Simulation summary

Within HSE06, CsRbC2N2 in Pm (1 + 1 superlattice) is found to have a mean atomic volume of 24.4 Å³ per atom.